Computed values

Task: estimate the r2SCAN+rVV10 result for the band of the symmetric C-H stretch of CH3 bonded to Si (3 modes per cell) at the reacting site after the step SiMe3Cl → SiMe3* + Cl* on clean Si(100)-p(2×2) with buckled dimers (1.2 nm² surface cell) (remark: not checked against measurements; this method's intensities are noisy on Si and Ge, and weak ones by twofold or more; the product may have lower forms).
Answer: IR intensity per cell with the field normal to the surface 1.7 km/mol